Simulation summary

When cubic Sc3FeO in Pm-3m is calculated with PET-OMat-S (machine-learned potential), the bulk modulus is 90 GPa.